DFT results

HSE06 + transition-state theory with a kT/h prefactor gives an unsaturated bond on a Si atom bonded to three C atoms, close to the interface of SiO2 on 4H-SiC(11-20) (0.8 Å into the 4H-SiC from interface 2, total charge +1, reaction: Si-H + H on an anion → bare Si + H2) (remark: one path at one site in one model; the H2 is bound to the site; this method missed its lab check) a log10(k_forward [s⁻¹]), ZPE included, at 125 °C of 1.5 and a log10(k_forward [s⁻¹]), ZPE included, at 400 °C of 6.4. RPBE + transition-state theory with a kT/h prefactor gives a Si dangling bond (backed by three O) near the interface of SiO2 on Si(001) (model 3) (3.6 Å into the amorphous SiO2 from interface 2, total charge 0, reaction: Si• + H2O → Si-OH + H) (remark: one path at one site in one model; the released atom ends up bonded, not free; not checked against measurements) a log10(k_forward [s⁻¹]), ZPE included, at 125 °C of 4.7 and a log10(k_forward [s⁻¹]), ZPE included, at 400 °C of 8.3. HSE06 + transition-state theory with a kT/h prefactor predicts that a regular O atom near the interface of amorphous SiO2 on amorphous InGaZnO4 (0.3 Å into the amorphous SiO2 from interface 1, total charge +1, reaction: O-H → H on another O, sought towards the channel's middle) (remark: one path at one site in one model; not checked against measurements) has a log10(k_forward [s⁻¹]), ZPE included, at 125 °C of 7.1, a log10(k_forward [s⁻¹]), ZPE included, at 400 °C of 9.7, a common logarithm of the zero-point-corrected back-reaction rate in s⁻¹ at 125 °C of 1.0 and a common logarithm of the zero-point-corrected back-reaction rate in s⁻¹ at 400 °C of 6.1. RPBE + transition-state theory with a kT/h prefactor predicts that regular network Al-O bond near the interface of a-In3GaZn2O8 with an a-Al2O3 overlayer (0.1 Å into the amorphous In3GaZn2O8 from interface 1, total charge 0, reaction: Al-O + H2 → Al-H + H-O) (remark: one path at one site in one model; not checked against measurements) has a log10(k_forward [s⁻¹]), ZPE included, at 125 °C of -12.3, a log10(k_forward [s⁻¹]), ZPE included, at 400 °C of -1.8, a common logarithm of the zero-point-corrected back-reaction rate in s⁻¹ at 125 °C of 0.1 and a common logarithm of the zero-point-corrected back-reaction rate in s⁻¹ at 400 °C of 5.6. HSE06 + transition-state theory with a kT/h prefactor predicts that the Si_3≡Si• defect near the interface of SiO2 on Si-strained Si0.75Ge0.25(001) (0.8 Å into the Si0.75Ge0.25 from interface 2, total charge 0, reaction: Si-H → bare Si + H in a nearby bond) (remark: one path at one site in one model; more than one step, with one saddle converged; this method missed its lab check) has a log10(k_forward [s⁻¹]), ZPE included, at 125 °C of -17.4 and a log10(k_forward [s⁻¹]), ZPE included, at 400 °C of -4.8. r²SCAN + transition-state theory with a kT/h prefactor predicts that an N vacancy near the interface of Si3N4 on the polar faces of GaN (3.4 Å into the amorphous Si3N4 from interface 1, the Ga face, (0001), of GaN against Si3N4, total charge +1, reaction: the N vacancy + H2 → 2 H on its cations) (remark: one path at one site in one model; not checked against measurements) has a log10(k_forward [s⁻¹]), ZPE included, at 125 °C of 3.5, a log10(k_forward [s⁻¹]), ZPE included, at 400 °C of 7.6, a common logarithm of the zero-point-corrected back-reaction rate in s⁻¹ at 125 °C of -7.3 and a common logarithm of the zero-point-corrected back-reaction rate in s⁻¹ at 400 °C of 1.2. r²SCAN + transition-state theory with a kT/h prefactor gives a Si dangling bond (backed by three Si, a model of the Pb1 centre) near the interface of Si4O5N2 on (001)-oriented Si (1.0 Å into the Si from interface 2, total charge +1, reaction: Si-H + H on an anion → bare Si + H2) (remark: one path at one site in one model; the H2 is bound to the site; the same calculation in HSE06 missed its lab check) a log10(k_forward [s⁻¹]), ZPE included, at 125 °C of 8.2 and a log10(k_forward [s⁻¹]), ZPE included, at 400 °C of 10.3. HISS + transition-state theory with a kT/h prefactor gives an O vacancy near the interface of amorphous Al2O3 on bixbyite In2O3(001) (1.9 Å into the amorphous Al2O3 from interface 1, total charge +1, reaction: H in the O vacancy → the vacancy + H on a nearby anion) (remark: one path at one site in one model; not checked against measurements) a log10(k_forward [s⁻¹]), ZPE included, at 125 °C of -16.3, a log10(k_forward [s⁻¹]), ZPE included, at 400 °C of -4.2, a common logarithm of the zero-point-corrected back-reaction rate in s⁻¹ at 125 °C of 9.9 and a common logarithm of the zero-point-corrected back-reaction rate in s⁻¹ at 400 °C of 11.4. HSE06 + transition-state theory with a kT/h prefactor predicts that Si_2O≡Si dangling bond near the interface in Si(001)/SiO2/HfO2 (0.6 Å into the Si from interface 1, the upper (001) face of Si against SiO2, total charge 0, reaction: Si-F + H2O → Si-OH + HF) (remark: one path at one site in one model; not checked against measurements) has a log10(k_forward [s⁻¹]), ZPE included, at 125 °C of -2.0, a log10(k_forward [s⁻¹]), ZPE included, at 400 °C of 4.3, a common logarithm of the zero-point-corrected back-reaction rate in s⁻¹ at 125 °C of -22.9 and a common logarithm of the zero-point-corrected back-reaction rate in s⁻¹ at 400 °C of -8.1. HISS + transition-state theory with a kT/h prefactor predicts that O-vacancy defect near the interface of an amorphous HfO2 film on amorphous In2O3 (1.3 Å into the amorphous In2O3 from interface 1, total charge +1, reaction: H in the O vacancy → the vacancy + H on a nearby anion) (remark: one path at one site in one model; may include a change elsewhere in the stack; not checked against measurements) has a log10(k_forward [s⁻¹]), ZPE included, at 125 °C of -8.1 and a log10(k_forward [s⁻¹]), ZPE included, at 400 °C of 0.7.